DFT results

formula & case & theory & remark & thermodynamic transition level +1/0 above the valence band edge for -2% biaxial strain on (001), in the most stable defect orientation [eV] \\
\hline
Si-I & Ga–vacancy pair (Ga_Si–V_Si), energetically preferred configuration in each charge state & HSE & it may have changed its form; a charge isn't stable at this strain & -0.027 \\